{"formula": "In2PbI6", "sg": "R3, #146", "xc": "PET-MAD-S 1.6 (machine-learned potential)", "volume [Å³/atom]": 42.6}
{"formula": "GaAl2N2P", "sg": "I-4m2, #119", "xc": "MS1", "volume [Å³/atom]": 13.7}
{"formula": "CaB2C2", "sg": "Pnnm, #58", "xc": "r²SCAN+rVV10", "remark": "doubtful: it includes the strain energy of another functional's geometry", "formation energy [eV/atom]": -0.33}
{"formula": "Al2LaInSi", "sg": "I4mm, #107", "xc": "HSE", "density of states within about 0.2 eV of the Fermi level [states/eV per atom]": 0.356}
{"formula": "GaAl3N4", "sg": "R3m, #160", "case": "pressurized to 4 GPa", "xc": "GGA-PBEsol", "remark": "without LO-TO splitting", "highest zone-center phonon [cm-1]": 834}
{"formula": "LaPrPt10", "sg": "Immm", "xc": "GGA-PBEsol", "mean distance from La to its 18 nearest neighbours [Å]": 3.339}
{"formula": "Pb5SnTe6", "sg": "P-3m1", "xc": "GFN1-xTB (tight binding)", "lowest optical phonon at the zone centre (negative if imaginary) [cm⁻¹]": 35.67}
{"formula": "Hf3ZrSe8", "sg": "P-3m1, #164", "case": "pressurized to 1 GPa", "xc": "rVV10", "calculated smallest direct gap [eV]": 0.919}